First-principles data

formula & space group & system & functional & result & experiment \\
\hline
AgCaGe & P-62m & +1% biaxial strain in the (0001) plane & PBEsol & average volume per atom 21.0 Å^3/atom & - \\
wurtzite GaAs & P63mc & - & r2SCAN & harmonic average of the effective mass of holes over crystal directions 0.141 m_0 & GaAs (F-43m): hole mass 0.5 m_e (averaged) \\